Simulation summary

crystal	space group	case	method	result
TiNbSi4	C2/m	-1.5% equibiaxial strain in (001)	MS2	density of states within about 0.4 eV of the Fermi level 0.385 states/eV per atom
HfVPt2Se8	P2/m	spins alternating (100) planes	rVV10	density of states within about 0.4 eV of the Fermi level 0.485 states/eV per atom; largest spin moment on one atom 1.308 μB; energy relative to the ferromagnetic start 61.37 meV per V atom
Fe5Ni6Si	C2/m	-	DFT-HSE06	density of states within about 0.4 eV of the Fermi level 0.274 states/eV per atom; spin polarisation near the Fermi level -22.96 %; largest spin moment on one atom 3.355 μB
TiV2CrN4	Imma	46% unlike-species pairs, Imma ordering	DFT-PBEsol	density of states within about 0.4 eV of the Fermi level 0.683 states/eV per atom; spin polarisation near the Fermi level 21.14 %; largest spin moment on one atom 2.010 μB; energy relative to the P2/m order 0.480 meV/atom
Ti10B5CSi4	Pm	-	SCAN+rVV10	density of states within about 0.4 eV of the Fermi level 0.439 states/eV per atom
MgMnCoPt	P42/mmc	-	DFT-HSE06	density of states within about 0.4 eV of the Fermi level 0.361 states/eV per atom; spin polarisation near the Fermi level -35.21 %; largest spin moment on one atom 4.014 μB
Ru6Ag6CuNi3	Fmm2	applied [001]–[100] shear of +2.25%	DFT-r2SCAN	density of states within about 0.4 eV of the Fermi level 0.971 states/eV per atom; energy relative to the unstrained cell 1.184 meV/atom; shear stress 1.178 GPa
Pt2Ni	Immm	FM ordering	WC	density of states within about 0.4 eV of the Fermi level 1.530 states/eV per atom; spin polarisation near the Fermi level -30.17 %; largest spin moment on one atom 0.755 μB